First-principles data

## CuAl2 in I4/mcm, #140, point defect Zn_Al
RPBE results
remark: not checked against measurements
formation energy relative to that of Zn's most stable site (extreme Cu-rich limit, where a native defect costs no energy): 0.00 eV
formation energy relative to that of Zn's most stable site (extreme Al-rich limit, where a native defect costs no energy): 0.43 eV
formation energy relative to that of Zn's most stable site (chemical potentials midway between their two extremes): 0.00 eV

## Al3Sc in Pm-3m, Zn on Sc's site
RPBE results
remark: not checked against measurements
formation energy relative to that of Zn's most stable site (extreme Al-rich limit, where a native defect costs no energy): 0.20 eV
formation energy relative to that of Zn's most stable site (extreme Sc-rich limit, where a native defect costs no energy): 3.17 eV
formation energy relative to that of Zn's most stable site (chemical potentials midway between their two extremes): 1.68 eV

## TiSi2 in Fddd, #70, point defect Zn_Ti, with a the shortest axis and c the longest
PBEsol results
remark: not checked against measurements
formation energy relative to that of Zn's most stable site (extreme Ti-rich limit, where a native defect costs no energy): 3.28 eV
formation energy relative to that of Zn's most stable site (extreme Si-rich limit, where a native defect costs no energy): 0.00 eV
formation energy relative to that of Zn's most stable site (chemical potentials midway between their two extremes): 0.63 eV

## NiAl in Pm-3m, #221, point defect Zn_Ni
r2SCAN results
remark: not checked against measurements
formation energy relative to that of Zn's most stable site (extreme Ni-rich limit, where a native defect costs no energy): 1.80 eV
formation energy relative to that of Zn's most stable site (extreme Al-rich limit, where a native defect costs no energy): 0.00 eV
formation energy relative to that of Zn's most stable site (chemical potentials midway between their two extremes): 0.77 eV

## RuAl in Pm-3m, #221, point defect Zn_Ru
RPBE results
remark: not checked against measurements
formation energy relative to that of Zn's most stable site (extreme Ru-rich limit, where a native defect costs no energy): 0.74 eV
formation energy relative to that of Zn's most stable site (extreme Al-rich limit, where a native defect costs no energy): 0.00 eV
formation energy relative to that of Zn's most stable site (chemical potentials midway between their two extremes): 0.00 eV